Simulation summary

| Compound | System | Theory | Remark | Activation energy of the vacancy hop relative to Nb's own (barrier difference less binding) [eV] |
|---|---|---|---|---|
| substitutional V on the Nb site in amorphous Ni$_{60}$Nb$_{40}$ | mean of the per-site values | RPBE on r²SCAN geometries | the same calculation in r2SCAN missed its lab check; a learned potential made the glass; only 2 sites gave a value; sites were chosen for an easy hop of the host's atom | 0.04 |